| compound | case | method | remark | result |
|---|---|---|---|---|
| P42/nmc tetragonal polymorph of ZrO2 with 1.56% of the anion sites substituted by N and 1.56% by H | Zr32O62NH cell at its equilibrium lattice parameters | r²SCAN+rVV10 | - | effective coordination number of Zr 6.7; mean bond length of Zr 2.156 Å; effective coordination number of O 3.4; mean bond length of O 2.157 Å; effective coordination number of H 2.6; mean bond length of H 2.135 Å |
| SrZrO3 (perovskite, 8 f.u. cell, 1 Ta in place of Zr, 1 N in place of O) | most stable configuration found, fully relaxed cell, P1 symmetry | r²SCAN+rVV10 | not checked against measurements | effective coordination number of Zr 6; largest displacement of Zr from its ideal site 0.03 Å; mean bond length of Ta 2.012 Å; shortest bond of Ta 1.894 Å; effective coordination number of Ta 5.7; largest displacement of Ta from its ideal site 0.12 Å |